Calculations on O_i near the amorphous SiO2/amorphous InGaZnO4 interface, model 2 (in amorphous InGaZnO4, 1.1 Å from interface 2, coordinated by 2 In and 1 Zn in charge state +2 and by 2 In and 1 Zn in charge state -2) with TASK (remark: one site in one model; a metastable level in HSE06; the defect moves or rebonds away from this site; not converged with the cell's size; the same calculation in HSE06 missed its lab check) yield a transition level above valence band of amorphous InGaZnO4 (0/-1) of 1.29 eV. Calculations on O interstitial near the amorphous Al2O3/amorphous InGaZnO4 interface (3.9 Å into the amorphous InGaZnO4 from interface 1, bonded to 1 Ga + 2 O at charge +2, bonded to 1 Ga + 2 In at charge -2) with HISS (remark: one site in one model; its depth differs with its charge; the same calculation in HSE06 missed its lab check) yield a transition level above valence band of amorphous InGaZnO4 (+2/+1) of 1.14 eV and a transition level above valence band of amorphous InGaZnO4 (+1/0) of 1.77 eV.